DFT results

NH₃ + I → NH₂ + HI reaction with all species adsorbed on Mo(111) / optB88-vdW//rev-vdW-DF2 (remark: the same calculation in rev-vdW-DF2 missed its lab check; the barrier may be too low, as DFT didn't follow the whole path; the saddle is mainly another motion than the bond's breaking) / activation energy E_a (reference: reactants adsorbed separately): 2.35 eV